First-principles data

fluorinated bixbyite In₂O₃(111) with 3.4 F/nm², reaction In* + 3 F* + 2 H(Me2amd)(g) → In vacancy + InF(Me2amd)2(g) + 2 HF(g) (Me2amd = N,N'-dimethylacetamidinate) at a top In atom (originally bonded to 3 O and 3 F), 1.78 nm² surface cell by ωB97M-V//r2SCAN+rVV10 (remark: r2SCAN+rVV10 missed its lab check on which materials etch) → overall energy of reaction per atom etched 5.85 eV
Ru(0001) fully covered with fcc-site H, O atom (in OH; bonded to H, and to 3 Ru of the surface) of reacted atomic O (turned into OH (with H from the slab, on Ru)), areal coverage of 0.99 per square nanometer by PBEsol ΔSCF on r2SCAN+rVV10 geometries (remark: not checked against measurements; other products may be lower) → O 1s binding energy shift relative to O bonded to 2 H in gas-phase H₂O, with the work function of the adsorbate-free surface added -3.27 eV
interstitial H near the interface of amorphous HfO2 on amorphous InGaZn4O7, 1.8 Å into the amorphous HfO2 from interface 1, bonded to 1 O at charge +1, bonded to 1 Ga + 1 Zn at charge -1 by DFT-HSE06 (remark: one site in one model; one charge is only metastable; its depth differs with its charge; this method missed its lab check; includes rebonding) → total mass-weighted displacement, +1/-1 11.1 amu^½ Å
alpha-Al₂O₃, complex of carbon at the aluminum position and carbon at the aluminum position, charge +2, atom: Al with 6 O at 1.79 to 2.26 Å, 3.1 Å from the defect by r2SCAN ΔSCF (remark: such values missed their lab check, which had only other elements) → Al 2p core-level shift relative to the perfect crystal 0.80 eV, initial-state Al 2p binding-energy shift with respect to the pristine crystal 0.78 eV, screening contribution to the Al 2p binding-energy shift with respect to the pristine crystal 0.02 eV
gaseous W(CO)(N2)⁻, doublet, anion of: carbonyl(dinitrogen)tungsten by B2GP-PLYP-D3(BJ)//ωB97X-D3(BJ) → ΔEel(doublet → quartet) 0.72 eV
Ta2N (space group P-3m1), randomly placed O atoms on N sites, 12.1 per 100 lattice sites, or 36% of the N sites by r2SCAN on PBEsol geometries (remark: a cell changed shape, which a film might not allow) → approximate percentage of the projected density of states at EF on Ta atoms 94 %, approximate percentage of the projected density of states at EF on N atoms 5 %, approximate percentage of the projected density of states at EF on O atoms 2 %
gas-phase dissociative ionization e⁻ + toluene → C7H7 (SMILES Cc1[c]cccc1) + H⁺ + 2 e⁻ by ωB97M-V//ωB97X-D3(BJ) → 0 K thermochemical limit for the reaction 18.27 eV
Cd1 Te1 (space group F-43m), substitutional Mg on the Cd site at the Cd-core 30° Shockley partial, Burgers vector 1/6⟨112⟩, line along ⟨110⟩, glide plane (111), core structure: glide set, unreconstructed, one defect per 18.5 Å of line by dielectric-dependent r2SCAN hybrid on r2SCAN geometries (remark: the same calculation in r2SCAN missed its lab check in Si; only the best place tried, as it's hardly bound or is repelled) → Eb to the dislocation (q = 0, Eb > 0 attractive) 0.01 eV
monoclinic P21/c ZrO₂ with 3.12% cation-site Ca doping and 1.56% of O sites vacant for charge compensation, epitaxially strained to the (111) plane of the polar phase at +3% biaxial strain, in its own lowest-energy orientation, single Zr₃₁CaO₆₃ SQS by DFT (LDA) (remark: not checked against measurements) → shortest pseudocubic lattice parameter 4.955 Å, intermediate axis length of the pseudocubic unit cell 5.109 Å, longest pseudocubic axis 5.326 Å
an As dangling bond (backed by two Ga and one In) with added F near the interface of Al2O3 on In0.5Ga0.5As(110), 0.6 Å into the In0.5Ga0.5As from interface 1, the upper (110) face of In0.5Ga0.5As against Al2O3 by DFT-HSE06 (remark: one site in one model; a lower structure may be missing; the passivant doesn't stay bonded at the defect; the defect moves or rebonds away from this site; this method missed its lab check) → thermodynamic charge transition level ε(0/-2) referenced to the In₀.₅Ga₀.₅As valence band maximum 0.05 eV
Ge1 Ni1 Y1 (space group Pnma), r2SCAN-relaxed structure, b < a < c by r2SCAN with spin–orbit coupling + Boltzmann transport with a constant relaxation time (remark: the same calculation in r2SCAN missed its lab check on Hall coefficients for a constant mean free path) → 295 K ordinary Hall coeff. (low field, B along a, − for electrons, + for holes) 6.34 ×10⁻¹⁰ m³/C, ordinary RH at 295 K (H ∥ b, low-field limit, negative if electron-like) 0.303 ×10⁻¹⁰ m³/C, low-field ordinary Hall coeff. (295 K, B ∥ c, n-type negative) 3.57 ×10⁻¹⁰ m³/C, ordinary Hall effect (OHE) coefficient averaged over orientations at 295 K (weak field, negative for electrons) 3.40 ×10⁻¹⁰ m³/C
amorphous In-Ga-Zn-O (In:Ga:Zn = 4:2:3), O atom (bonded to 3 In and 1 Zn at 2.01 to 2.33 Å), defect-free quenched configuration #1 by HSE06 on r2SCAN geometries (remark: such values missed their lab check; a learned potential made the glass) → oxygen-17 quadrupolar coupling C_Q 2.63 MHz
EI fragmentation CH₃CCl₃ + e⁻ → [CH₃]⁺ + CCl₃ + 2e⁻ (gas phase), parent molecule: 1,1,1-trichloroethane by PBE0-D3(BJ)//ωB97X-D3(BJ) → 0 K thermochemical limit for the reaction 13.47 eV
single Mg_Si defect 1.5 Å beneath the Si-terminated CoSi₂(111) surface by rev-vdW-DF2 (remark: this method missed its lab check on pure metals; the thin clean slab is slightly more stable with its upper planes slid; metastable, as the impurity lies lower away from the site) → substitutional energy of Mg at the Si site (μ_Mg and μ_Si from the pure solids) 1.28 eV, ΔE_seg (this site minus the equivalent site at 6.1 Å depth) 0.12 eV
gas-phase ion-pair formation e⁻ + Me2SO2 → CH3SO2⁻ + CH3⁺ + e⁻, parent molecule: dimethyl sulfone by r2SCAN-D4//ωB97X-D3(BJ) (remark: not checked against measurements) → 0 K thermochemical limit for the reaction 10.64 eV
monoclinic HfO₂(010) sandwiched between TiN(001) electrodes with an excess of 3.7 O atoms/nm², interstitial H (2.2 Å into the monoclinic HfO2(010) from the electrode's outer plane; nearest its centre are H at 0.0 Å, O at 1.0 Å and O at 2.0 Å) in a stack by PBEsol on r2SCAN geometries (remark: atoms' shifts narrowly missed their lab check; one small model of the interface) → initial-state N 1s binding energy shift due to the defect, for a single atom 2.7 Å from the defect centre 0.07 eV, initial-state Hf 4f binding energy shift due to the defect, for a single atom 2.8 Å from the defect centre -0.06 eV, initial-state N 1s binding energy shift due to the defect, for a single atom 2.9 Å from the defect centre 0.07 eV, initial-state Ti 2p binding energy shift due to the defect, for a single atom 2.9 Å from the defect centre -0.06 eV, initial-state Hf 4f binding energy shift due to the defect, for a single atom 3.1 Å from the defect centre -0.06 eV, initial-state O 1s binding energy shift due to the defect, for a single atom 3.2 Å from the defect centre -0.03 eV